Sr2FeTaO6, (010) film, about 11 Å thick
functional: DFT-r2SCAN
remark: not the ground state
ionization energy: 5.30 eV